Formula & Symmetry & Case & Functional & Remark & M_tot per cell [Bohr magnetons] & Largest atomic spin magnetic moment [Bohr magnetons] \\
\hline
zinc-blende InAs & F-43m & Pt substituting for In, 1 in 16 & BLYP & doubtful: the moment doesn't fit the electron count, so bands are partly filled on this k-mesh & 1.353 & 0.350 \\